With HSE06 hybrid DFT, we obtain for ordered Ta$_{4}$CoAl$_{0.5}$Ga$_{0.5}$ (P422) (-1% isotropic strain within the (001) plane) a calculated energy gap of 0.0 eV. Calculations on WRu$_{3}$O$_{8}$ (C2/m) (at 5 GPa) with PBEsol+U yield a calculated energy gap of 0.0 eV.